DFT results

HfO2(-111) (monoclinic, hydroxylated, terminal OH 2.3/nm², bridging OH 2.3/nm²), band of the Hf-O stretch of O bonded to Hf and Mo (mixed with the antisymmetric Hf-O stretch of O bonded to three Hf and Mo; Mo-O stretch of O bonded to three Hf and Mo; one mode per cell) at the reacting site before the step O-H* + O-MoO2Cl* → (O)2MoO2* + HCl (earlier: MoO2Cl2 binds at O-H and loses Cl as HCl), slab model with a cell area of 1.3 nm²; rev-vdW-DF2 (remark: such values missed their lab check in r2SCAN+rVV10; other bonds also changed, which the equation doesn't show); harmonic wavenumber: 490 cm-1
wurtzite GaN, gallium vacancy defect adjacent to an iron dopant on a gallium site, N↑ − N↓ equivalent to 2 μB at q = 0 and 3 μB at q = -1; DFT-r2SCAN (remark: the spin is unsure; may be a broken-symmetry spin state; this method missed its lab check); transition level above valence band (0/-1): 0.97 eV; transition level below conduction band (0/-1): 1.39 eV
scission of surface-bound Ir(CO)3 into surface-bound Ir(CO)2 and CO on Ir(100); r²SCAN+rVV10//rev-vdW-DF2 (remark: the same calculation in rev-vdW-DF2 missed its lab check); activation barrier from the adsorbed reactant: 0.14 eV
Si3H8 adsorbed on Si-terminated MnP-type RhSi(011) (axes b < a < c) precovered with 7.6 Cl per nm², periodic surface cell of 1.58 square nanometres; r²SCAN+rVV10//rev-vdW-DF2 (remark: the same calculation in rev-vdW-DF2 missed its lab check on clean surfaces; an adsorbed state may be short-lived; it may split as it lands; it binds differently on the clean surface); change in adsorption energy from the clean surface (positive if weaker): 0.98 eV
clean Cu(100) surface, Si atom (in ClH2Si; bonded to 2 H and Cl, and to 2 Cu of the surface) of reacted SiH2Cl2 (split into ClH2Si (on Cu) and Cl (on Cu)), surface coverage 0.99 nm⁻²; r²SCAN on r²SCAN+rVV10 geometries (remark: other products may be lower); Bader charge of Si (ground state): 1.78 e; Bader charge of Si (with the core hole, counting its charge): 0.84 e; adsorbate's gain of Bader electrons with the core hole (which overstates the charge transfer): 1.04
As-terminated In0.5Ga0.5As(001) capped with Al2O3, O atom (bonded to 3 Al at 1.84 to 1.89 Å; 2.5 Å from the defect's centre; 3.4 Å into the amorphous Al2O3 from the interface) at an O vacancy (charge 0; 1.0 Å into the amorphous Al2O3 from the interface) in a stack; DFT-HSE06 (remark: one small model of the interface; the alloy is an ordered stand-in; includes a wider rearrangement of the stack); intrinsic-atomic-orbital (IAO) charge of O (ground state): -0.88 e
gas-phase dissociation SiF(NMe2)⁺ → SiF + NMe2⁺ (rearranged); ωB97M-V//ωB97X-D3(BJ) (remark: not checked against measurements); dissociation energy at 0 K: 1.01 eV
transgranular (lattice) diffusion of W in fcc Rh; RPBE (remark: the same calculation in r2SCAN missed its lab check); migration barrier of the pair of substitutional W and a vacancy on Rh sites: 2.28 eV
clean InAs(111)B-2×2, reaction GaCH3(g) → GaCH3* (adsorption of a growth species), 1.92 nm² cell; RPBE//r²SCAN+rVV10 (remark: not checked against measurements; includes a rearrangement of the surface); adsorption energy (negative if bound): -1.08 eV
AlGaSb2 (P-4m2, no. 115), lithium dopant on an aluminum site, chemically ordered alloy, growth conditions giving the lowest formation energy, Δμ(Li) = -1.01 eV, Δμ(Al) = -0.48 eV with respect to elemental Li and Al; r²SCAN+rVV10 with HSE06 band edges (remark: not checked against measurements); formation energy with Fermi level at valence band top (charge -2): 2.33 eV; formation energy with Fermi level in mid gap: 1.23 eV
a 3-atom In cluster on bare wurtzite ZnO(10-10), unreacted with the surface; r²SCAN+rVV10 (remark: this method missed its lab check); energy of the heaped or upright form less the flat-lying form: 0.95 eV
hydroxylated (010) surface of β-Ga2O3 with OH densities of 5.8 nm⁻² (terminal) and 5.8 nm⁻² (bridging), Ga atom (in CH4GaO; bonded to O and C, and to 2 O of the surface) of the adsorbed product of the step O-GaMe2* + H2O → O-GaMe(OH)* + CH4 (earlier: GaMe3 binds at O-H and loses Me as CH4), surface coverage 0.73 nm⁻²; PBEsol ΔSCF on r²SCAN+rVV10 geometries (remark: its lab check passed, but had no case like this; the product may have lower forms); core-level Ga 2p3/2 binding-energy shift (relative to the substrate's own line): 0.53 eV